| compound | symmetry | case | method | remark | phonon mean-free-path threshold below which 50% of heat conduction occurs [nm] |
|---|---|---|---|---|---|
| ZnInGaO4 | R3m | S on O's site, ordered model, (1 Ga + 3 Zn)-coordinated O site, neutral, 1e20 defects/cm³, 300 K, relaxation-time approximation | HSE06 (partly with r²SCAN force constants) + T-matrix and Boltzmann transport | the same calculation in r2SCAN missed its lab check; the real, disordered material conducts heat much less well | 210 |
| monoclinic ZrO2 | - | substitutional Sb on the Zr site, +1 charge state, 1 × 10²⁰ defects per cm³, at 300 K within the relaxation time approximation, excluding scattering by free carriers | HSE06 (partly with r²SCAN force constants) + T-matrix and Boltzmann transport | the same calculation in r2SCAN missed its lab check on dopants that give free carriers; the defect's scattering is probably a little low; the host's anharmonic force constants fit less well than usual | 21 |